Computed values

| crystal | space group | case | functional | remark | result |
|---|---|---|---|---|---|
| CrGa4 | Im-3m, #229 | r2SCAN structure | LAK | - | ballistic conductance per area (across the (001) plane) 0.0635 ×10¹⁵ S/m²; ballistic conductance per area (across the (110) plane) 0.0636 ×10¹⁵ S/m²; ballistic conductance per area (across the (111) plane) 0.0654 ×10¹⁵ S/m² |
| Rh(111) (clean surface) | - | O atom (bonded to Ru, and to 3 Rh of the surface) of intact adsorbed RuO4, coverage 1.01 per nm² | RPBE ΔSCF on r2SCAN+rVV10 geometries | not checked against measurements; partly dissociated, with a bond stretched by over 18%; at best metastable, as a reacted form is lower | core-level O 1s binding-energy shift (relative to O bonded to Ru in gaseous RuO4, after adding the adsorbate-free surface's work function) -4.36 eV |
| BPSG dielectric containing three boron and two phosphorus atoms per 14 silicon atoms (represented by Si28B6P4O75) | - | reaction Si-O + HF → Si-F + H-O of one molecule with one Si-O bond, at one 1.63 Å bond picked for a low transition state, with the attacked Si bonded to 4 O, and the leaving O to 2 Si at an angle of 126° to the bond | r2SCAN+rVV10 | this method missed its lab check on reaction energies; the glass is a bond-switching model | free energy of reaction (each gas at 1 bar, 25 °C) 0.15 eV; free energy of reaction (each gas at 1 bar, 400 °C) 0.70 eV; free energy of reaction (each gas at 1 bar, 900 °C) 1.40 eV |
| SiO2 on (110)-oriented Si | - | Si dangling bond (backed by three Si, a centre of the Pb family) near the interface, 0.8 Å into the Si from interface 2 | HISS | one site in one model; the same calculation in HSE06 failed its lab check | effective correlation energy U (charge 0) 1.23 eV |
| gas-phase reaction Zr(CH2Ph)(NMe2)3 → Zr(NMe2)3 + CH2Ph | - | - | PBE0-D3(BJ) | - | Zr-C distance to the leaving ligand in the reactant 2.297 Å; total Wiberg-Mayer bond order to the leaving ligand 0.66; relaxed force constant of the bond that breaks 145 N/m; Bader charge on the leaving ligand in the reactant -0.61 e; electronic dissociation energy to unrelaxed fragments 330 kJ/mol |
| gaseous Mo(EtCp)(NO) | - | name: (ethylcyclopentadienyl)(nitrosyl)molybdenum | binary-encounter-Bethe (BEB) theory on Hartree-Fock orbitals with an ωB97M-V threshold | not checked against measurements; its ionization threshold is unsure; Hartree-Fock's electronic state may differ from DFT's; a ground state's spin is unsure | peak total electron-impact ionization cross section 23.2 Å²; electron energy at the peak of the ionization cross section 78 eV |
| dissociation of adsorbed NHN into adsorbed N2 and H on Mo(111) | - | - | rev-vdW-DF2 | this method missed its lab check | activation barrier from the adsorbed reactant 0.81 eV |
| gas-phase DEA channel GaCl2(NH3) + e⁻ → GaCl(NH3)⁻ (as loosely bound fragments) + Cl | - | - | CCSD(T)//ωB97X-D3(BJ) | not checked against measurements | thermochemical threshold energy at 0 K 2.52 eV |